DFT results

Tl₂Ca₃O₆ (Pbam) by r2SCAN → shear modulus 49.2 GPa, Young's modulus 129 GPa, Poisson ratio 0.31, density 6.68 g/cm³, hydrostatic bulk modulus 112 GPa, universal anisotropy index 0.45
RbLuZnS3 (Cmcm) by r2SCAN+rVV10 → shear modulus 23.1 GPa, Young's modulus 56.9 GPa, Poisson ratio 0.23, density 4.80 g/cm³, hydrostatic bulk modulus 33.4 GPa, universal anisotropy index 1.9
IrGaGe₂ (Cmcm) by r2SCAN → shear modulus 65.3 GPa, Young's modulus 169 GPa, Poisson ratio 0.30, density 10.2 g/cm³, hydrostatic bulk modulus 139 GPa, universal anisotropy index 0.51
VRu₆Ga₅ (Immm) by r2SCAN → shear modulus 106 GPa, Young's modulus 278 GPa, Poisson ratio 0.30, density 10.4 g/cm³, hydrostatic bulk modulus 237 GPa, universal anisotropy index 0.09